Calculated properties

According to r2SCAN+rVV10, aniline adsorbed on amorphous HfO2 with 6.7 OH per nm² (undissociated, 0.84 molecules/nm²) (remark: one small patch, and a learned potential made the glass) has a shortest adsorbate–surface N–Hf distance of 2.46 angstrom, a length of the shortest N-H···O H-bond, measured from the adsorbate H atom to the acceptor of 1.85 angstrom, a largest C-N bond length change upon adsorption of 0.029 angstrom and a largest N-H bond length change upon adsorption of 0.027 angstrom.
At the HSE06 on r2SCAN geometries level, a Ga atom (bonded to 5 O at 1.86 to 2.27 Å) in a-InGaZnO4 (melt-quench model no. 8, without defects) (remark: such values missed their lab check; a learned potential made the glass) shows a ⁷¹Ga QCC (C_Q) of -20.2 MHz.
At the B2GP-PLYP-D3(BJ)//ωB97X-D3(BJ) level, gaseous MoO2Cl(OEt) (name: chloro(ethoxo)dioxomolybdenum) (remark: not checked against measurements) shows an EA_v of 0.61 eV, an adiabatic electron affinity EA_ad of 1.67 eV and an anion VDE of 2.25 eV.
According to transition-state theory on rev-vdW-DF2//r2SCAN+rVV10, the reaction [C4H7O2]* + Hf(NMe2)4 → NMe2* + [C4H7O2]Hf(NMe2)3 (Hf(NMe2)4 = tetrakis(dimethylamido)hafnium) at a full inhibitor layer of butanoic acid (bound by nPrCOOH + NH2* → C4H7O2* + NH3; 4.3 per nm²), less one molecule per cell, on amorphous Si3N4, surface groups: 4.3 NH2/nm² + 4.3 NH/nm² (10 Pa gas pressure, 1.16 nm² cell) (remark: not checked against measurements; a higher saddle may lie on the way; its edge-sharing tetrahedra may be unusually reactive; one patch of a glass that a learned potential made; the slab has a lower form; with estimated vibrations) has a log10 of the surface reaction rate constant relative to the adsorbed state, k in s⁻¹, T = 250 °C of -20.9.
At the r2SCAN+rVV10 level, the band of the C-C stretch of CH bonded to two C and Ru (mixed with the bend of CH bonded to two C and Ru; the lower in wavenumber of 2 such; 2 modes per cell) at the reacting site after the step O-H* + Ru(EtCp)(dmpd) → O-Ru(EtCp)* + Hdmpd (dmpd = 2,4-dimethylpentadienyl) on OH-terminated α-cristobalite SiO2(101) with 4.9 single Si-OH groups per nm² (lateral cell size 1.6 nm²) (remark: the product may have lower forms) shows a bond length averaged over the stretching bonds of 1.437 angstrom, a Cartesian harmonic force constant k coupling the two atoms along their bond of 27.1 eV/Å² and a band composition (share of the assigned motion) of 40 %.
According to RPBE, Cu3Au-type HfIr3 (remark: not checked against measurements) has a G/A (ballistic) across (001) of 0.927 ×10¹⁵ S/m², a G/A (ballistic) across (110) of 0.897 ×10¹⁵ S/m², a G/A (ballistic) across (111) of 0.904 ×10¹⁵ S/m² and a mean ballistic G/A, averaged over all planes of 0.910 ×10¹⁵ S/m².
According to LC-ωPBE-D3(BJ)/SMD//B3LYP-D4, breaking of the Ga–O bond in the Ga2O3 model compound Ga(OH)2(H2O)-OGa(OH)2(H2O) by ethanoic acid under aqueous conditions (3 additional explicit H₂O, etchant at 1 mol L⁻¹, path starting with binding of the new group at the metal center) (remark: this method missed its lab check; includes the metal's uptake of water; the metal may hold too few waters; forms with a further bridge, which can be much lower, were left out) has a relative Gibbs energy of the pre-reactive complex (25 °C, separated reactants as zero) of 4.0 kJ mol⁻¹, a Gibbs free energy difference ΔG at 25 °C of transition state 1 (Ga-O formation accompanied by H transfer) with respect to the sum of the isolated reactants of 8.1 kJ mol⁻¹, a ΔG(INT) relative to isolated reactants (bond unbroken, new metal-bound group other than H₂O, T = 25 °C) of -17.7 kJ mol⁻¹, a Gibbs free energy change ΔG on going from the separated reactants to the second TS (Ga–O scission) at 25 °C of 24.8 kJ mol⁻¹ and a ΔG_PC relative to isolated reactants (T = 25 °C) of 3.2 kJ mol⁻¹.
At the RPBE//rev-vdW-DF2 level, the reaction SiCl3I* → SiCl2I* + Cl* on Si-terminated NbSi2(10-12) (remark: further bonds break past the saddle; the reactant is unbound in this method, so this means little) shows an activation barrier relative to the adsorbed reactant of 0.67 eV.
At the optB88-vdW//rev-vdW-DF2 level, BH2F/Ru(0001) (remark: the same calculation in rev-vdW-DF2 missed its lab check; a bond is so stretched that an adsorbate may be little more than its pieces) shows an adsorption energy ΔE_ads (exothermic negative) of -1.99 eV and a reaction energy to form it from the gases BH3, HF and H2 of -3.45 eV.
According to rev-vdW-DF2//r2SCAN+rVV10, the reaction RuCp2 → C10H9Ru* + H* (by C-H scission, on the surface's metal atoms; RuCp2 = bis(cyclopentadienyl)ruthenium) at a full inhibitor layer of pyridine (bound by pyridine → C5H4N* + ½ H2; 4.5 per nm²), less one molecule per cell, on clean (100)-oriented TiN surface (lateral cell area: 1.78 nm²) (remark: not checked against measurements; a higher saddle may lie on the way; from a constrained structure, not a true saddle; other bonds change too; the inhibitors move aside, over an unknown barrier) has an apparent activation energy relative to the separated reactants of 2.99 eV, an activation energy from the adsorbed state of 3.50 eV and a shift of the transition-state energy by the inhibitor, inhibited less uninhibited surface, each at its best site of 2.16 eV.
According to r2SCAN-D4//ωB97X-D3(BJ), the loss of Cl⁻ from RuO2Cl2 on gas-phase electron attachment to leave neutral RuO2Cl (remark: not checked against measurements) has a minimum energy thermochemically required for the reaction at 0 K of -1.03 eV.
According to B2GP-PLYP-D3(BJ)//ωB97X-D3(BJ), the gas-phase dissociative ionization e⁻ + CuCl(CNMe) → CuCl⁺ + CNMe + 2 e⁻ (CNMe: methyl isocyanide) (remark: not checked against measurements) has a minimum energy thermochemically required for the reaction at 0 K of 12.54 eV.